Calculated properties

InRh3S6 (#141); HSE06; theoretical band gap 1.38 eV
PbF2 (Fm-3m); HSE06; theoretical band gap 5.71 eV [experiment: band gap = 5.0 eV (CaF2 type, approximate)]
RaIn4S7 (Pc); r2SCAN; theoretical band gap 2.14 eV
InGa3O6 (Cm); HSE06; theoretical band gap 3.35 eV [experiment: (In0.25Ga0.75)2O3 (alloy): band gap = 4.55 eV (film)]
MgZn3Si4P8 (#81); an optimally tuned hybrid with spin-orbit coupling; theoretical band gap 2.12 eV
Na2Li2CaBi2 (#166); HSE06+D3; theoretical band gap 1.27 eV
CaSn4Te5 (#44); r2SCAN+rVV10; theoretical band gap 0.41 eV
SmIn2Ga3O9 (#185); HSE06 (remark: 4f levels left out); theoretical band gap 3.60 eV